Computed values

With transition-state theory on rev-vdW-DF2//r2SCAN+rVV10 (no better than guessing on published processes), we obtain for the initial uptake of bis(ethylcyclopentadienyl)ruthenium after the inhibitor hexamethyldisilazane (100 Pa; a layer with a one-molecule gap in each cell wherever it stays) on bare Ru(0001) vs. amorphous Si3N4, NH2 and NH densities 4.3 and 4.3 nm⁻² (under 10 Pa of precursor) (remark: this method missed its lab check on sticking probabilities; first steps on ideal surfaces, not a film's selectivity; one patch of a glass that a learned potential made; the slab has a lower form; this approach missed its lab check on selectivity; uptake on Ru(0001) may be too high; uptake on Si3N4 is rough) a log10[uptake rate on Ru(0001) / uptake rate on Si3N4] at 150 °C of 24.3, a log10[uptake rate on Ru(0001) / uptake rate on Si3N4] at 250 °C of 20.7 and a log10[uptake rate on Ru(0001) / uptake rate on Si3N4] at 350 °C of 18.2.